Calculated properties

InGaSe$_{2}$ (#186), two-dimensional (2D) nanosheet, 2 ML / PBE+D3(BJ) / CBM effective mass: 0.14 m_e
AlNbO4 (Pnc2), (010) surface, 4.6 Å film / HSEsol / IP: 10.01 eV
(110) chalcopyrite ZnSnAs$_{2}$ surface, thickness t = 8.3 Å / DFT-PBE / IP: 4.84 eV
LaLuTa$_{2}$O$_{8}$ (#3) / LAK (remark: doubtful: it includes the strain energy of another functional's geometry) / mixing energy relative to LuTaO$_{4}$ and LaTaO$_{4}$ in the P2/c structure: 21.79 meV atom⁻¹
Hf3ZrMn8 (P3m1) / DFT-r2SCAN (remark: doubtful: a missing or small moment may come from starting with too little spin, or none) / DOS near E$_{F}$ (about ±0.4 eV): 1.233 states/eV per atom
Ta2NbVO10 (Pm) / revPBE / enthalpy of formation: -2.49 eV atom⁻¹
(0001) hexagonal close-packed Al surface, thickness t = 7.0 Å / DFT-PBE / mean nearest-neighbour distance: 2.855 Å / slab thickness between the outermost nuclei: 4.668 Å / separation of the closest pair of atoms: 2.855 Å
(10$\bar{1}$0) ZrN surface (#194), thickness t = 5.5 Å / rVV10 / DOS near E$_{F}$ (about ±0.2 eV): 0.425 states/eV per atom
Na$_{3}$Sc$_{3}$Ag$_{6}$As$_{4}$P$_{2}$ (#150) / DFT-PBE / a: 6.906 Å / c: 8.548 Å
SiGe5N8 (Pm), neutral Ge vacancy (site 2 of 5), 28-atom cell, from the pure elements / DFT-PBEsol / formation energy E$_{f}$: 9.40 eV
MgZnTe2 (R3m), (11-20) surface, 6.6 Å film / HSE06@PBE / theoretical lowest direct band-gap energy E$_{dir}$: 2.767 eV
Hf$_{4}$Zr$_{3}$IrSi$_{8}$ (#6) / DFT-r2SCAN / enthalpy of formation: -0.78 eV atom⁻¹